clean m-ZrO2(-111), C atom (bonded to 3 H and N; one of 6 alike) of intact adsorbed ZrCp(NMe2)3, adsorbed at a surface density of 0.75 × 10¹⁴ per cm² / r²SCAN ΔSCF on r²SCAN+rVV10 geometries (remark: its lab check passed, but had no case like this) / C 1s binding energy (referenced to the vacuum level of the adsorbate-free surface, calibrated to one measured line) 290.59 eV
clean (101)-oriented anatase-type TiO2 surface, C atom (bonded to O and Co; one of 2 alike) of intact adsorbed CoCp(CO)2, adsorbed at a surface density of 0.86 × 10¹⁴ per cm² / HSE06 ΔSCF on r²SCAN+rVV10 geometries (remark: its lab check passed, but had no case like this; less sure, as electrons probably drifted into a level that the hole pulls down) / C 1s binding energy (referenced to the vacuum level of the adsorbate-free surface, calibrated to one measured line) 293.13 eV
bare Pt(111), C atom (in C3NiO3; bonded to O and Ni, and to Pt of the surface; one of 2 alike) of the adsorbed product of the step Ni(CO)4 → Ni(CO)3* + CO*, coverage 0.94 per nm² / r²SCAN ΔSCF on r²SCAN+rVV10 geometries (remark: its lab check passed, but had no case like this; the program warned about the relaxation's electronic state; the product may have lower forms) / binding energy of the C 1s photoemission line (zero at the Fermi level, calibrated using one measured line) 285.93 eV
fluorinated wurtzite ZnO(0001), with 5.6 bridging F per nm², C atom (in C2H3O2; bonded to 3 H and C) of reacted acetic acid (split into C2H3O2 (on Zn) and H (on F)), adsorbed at a surface density of 0.92 × 10¹⁴ per cm² / r²SCAN ΔSCF on r²SCAN+rVV10 geometries (remark: its lab check passed, but had no case like this; the slab has an unscreened polarization field; the slab's own field lowers the top's lines by roughly 0.2 eV against the substrate's; other products may be lower) / C 1s binding energy (referenced to the vacuum level of the adsorbate-free surface, calibrated to one measured line) 290.60 eV
clean NiSi(010) surface (indexed in Pnma with b as the shortest axis), C atom (bonded to 2 H, C and Zn) of intact adsorbed ZnEt2, adsorbed at a surface density of 0.44 × 10¹⁴ per cm² / r²SCAN ΔSCF on r²SCAN+rVV10 geometries (remark: its lab check passed, but had no case like this; the thin slab distorts; the surface is metastable, as it has a lower form; at best metastable, as a reacted form is lower) / binding energy of the C 1s photoemission line (zero at the Fermi level, calibrated using one measured line) 283.12 eV
amorphous SiO2 with 4.1 OH groups/nm², C atom (in a molecule with no bond to the surface; bonded to 3 H and C) of intact adsorbed HNEtMe, adsorbed at a surface density of 0.69 × 10¹⁴ per cm² / r²SCAN ΔSCF on r²SCAN+rVV10 geometries (remark: its lab check passed, but had no case like this; one small patch, and a learned potential made the glass; the surface is metastable, as it has a lower form; at best metastable, as a reacted form is lower) / C 1s binding energy (referenced to the vacuum level of the adsorbate-free surface, calibrated to one measured line) 290.13 eV
bare Ge(100) p(2×2) surface with tilted dimers, C atom (bonded to 3 H and N; one of 8 alike) of intact adsorbed Zr(NMe2)4, adsorbed at a surface density of 0.78 × 10¹⁴ per cm² / r²SCAN ΔSCF on r²SCAN+rVV10 geometries (remark: its lab check passed, but had no case like this) / C 1s binding energy (referenced to the vacuum level of the adsorbate-free surface, calibrated to one measured line) 290.52 eV
Si0.5Ge0.5(100) passivated with OH on the Si end and H on the Ge end of every dimer, switching sides from one dimer to the next in the row, C atom (in C2H5Zn; bonded to 2 H, C and Zn) of the adsorbed product of the step O-H* + ZnEt2 → O-ZnEt* + C2H6, adsorbed at a surface density of 0.82 × 10¹⁴ per cm² / PBEsol ΔSCF on r²SCAN+rVV10 geometries (remark: its lab check passed, but had no case like this; one random arrangement of the alloy; the product may have lower forms) / C 1s binding energy (referenced to the vacuum level of the adsorbate-free surface, calibrated to one measured line) 289.06 eV